1. (1 0 0) Pd₃W surface (space group I4/mmm, no. 139), 3.8 Å film: MACE-MPA-0 (machine-learned potential) surface energy 1.77 J/m2
2. (1 0 0) InMgPt₂ surface (space group I4/mmm, no. 139), 4.2 Å film: HSE06 (remark: doubtful: it includes the strain energy of another functional's geometry) surface energy 1.26 J/m2
3. (0 1 0) Br₂O₂Pb₄S surface (space group C2/m, no. 12), 8.1 Å film: SevenNet-0 (machine-learned potential) surface energy 0.23 J/m2
4. TiPdSi (space group Pnma), (110) surface, 4.8 Å film: r2SCAN surface energy 2.08 J/m2
5. Fe2Co3Ni4 (space group C2/m), (001) surface, 10.5 Å film: HSE06 (remark: doubtful: it includes the strain energy of another functional's geometry) surface energy 2.06 J/m2
6. (0 0 1) Cu₃Ni surface (space group Pmmn, no. 59), 4.3 Å film: HSE12s (remark: doubtful: it includes the strain energy of another functional's geometry) surface energy 1.37 J/m2
7. (0 1 0) Bi₂ClS₄Sc surface (space group C2/m, no. 12), 3.9 Å film: HSE06 surface energy 0.24 J/m2
8. Sr2TiO3F2 (space group P4/nmm), (100) surface, 3.8 Å film: HSE12s (remark: doubtful: it includes the strain energy of another functional's geometry) surface energy 0.53 J/m2
9. (1 0 0) HfNiSi₂Ti surface (space group I-4m2, no. 119), 7.6 Å film: PET-OMat-S+D3(BJ) (machine-learned potential) surface energy 2.33 J/m2
10. (1 0 0) ordered Cd₀.₂Zn₀.₈O surface (space group I-4, no. 82), 14.7 Å film: HSE03 (remark: doubtful: it includes the strain energy of another functional's geometry) surface energy 1.47 J/m2
11. (1 0 0) AgN₂NaO₄ surface (space group Fdd2, no. 43), 9.6 Å film: PET-OMAD-S+D3(BJ) (machine-learned potential) surface energy 0.28 J/m2
12. (0 1 0) Cs₂Ge₃Te₅ surface (space group C2/m, no. 12), 4.3 Å film: PET-OMat-S+D3(BJ) (machine-learned potential) surface energy 0.26 J/m2
13. (1 1 0) Al₅PdRh₄ surface (space group P4/mmm, no. 123), 8.3 Å film: rev-vdW-DF2 (remark: doubtful: it includes the strain energy of another functional's geometry) surface energy 1.94 J/m2
14. Pd2Ni2AgIn5 (space group P3m1), (11-20) surface, 4.4 Å film: optPBE-vdW (remark: doubtful: it includes the strain energy of another functional's geometry) surface energy 0.84 J/m2
15. (1 0 0) GaInSSe surface (space group Pmn2₁, no. 31), 7.7 Å film: PBEsol surface energy 0.45 J/m2
16. (1 0 1) ordered CoGa₀.₈Al₀.₂ surface (space group P4/mmm, no. 123), 11.1 Å film: r2SCAN (remark: doubtful) surface energy 2.09 J/m2